First-principles data

a free-standing (001) film of 2 cation layers cut from polar orthorhombic (Pca21) HfO2 (polar axis c, with 2 H2O taken up on each face per 26 Å² cell) was studied in LDA on r2SCAN+rVV10 geometries (remark: not checked against measurements), where its energy of the crystal that it was cut from relative to the bulk monoclinic (P21/c) phase equals 48.6 meV per cation.